Calculated properties

BLYP run on tetragonal MoV5C4 (P4/m, no. 83) finished: N(E) within ~0.2 eV of E_F = 0.502 states/eV per atom